First-principles data

## Rh(211) with adsorbed Rh(CH2CHCH2)
rev-vdW-DF2 results
net Bader charge of the adsorbate: -0.11 e
work-function difference between the surface with and without the adsorbate, one adsorbate per 1.07 nm²: -0.61 eV
wavenumber of the stiffest harmonic adsorbate mode: 3066 1/cm

## β-Si3N4(0001) covered with NH2 (6.0 nm⁻²) and NH (6.0 nm⁻²), band of the symmetric N-H stretch of NH2 bonded to Si (one mode per cell) at the reacting site before the step N-MoF5* + NH3 → N-MoF4(NH2)* + HF (earlier: MoF6 binds at N-H and loses F as HF; one surface proton had also moved), lateral cell size 1.5 nm²
PBEsol results
remark: such values missed their lab check in r2SCAN+rVV10
ν̃_harm: 3407 1/cm